{"formula": "a-SnO2-SiO2-ZnO (molar ratio 70:16:14)", "xc": "r2SCAN+rVV10", "remark": "a learned potential made the glass; this method failed its lab check; its conductivities tend to be low", "κAF(300 K) [W/(m·K)]": 0.725, "coefficient of thermal diffusivity at 300 K [mm²/s]": 0.304}
{"formula": "a-TiO2-La2O3-Al2O3 (molar ratio 57.1:24.3:18.6)", "xc": "r2SCAN+rVV10", "remark": "a learned potential made the glass; this method failed its lab check; its conductivities tend to be low", "κAF(300 K) [W/(m·K)]": 0.898, "coefficient of thermal diffusivity at 300 K [mm²/s]": 0.383}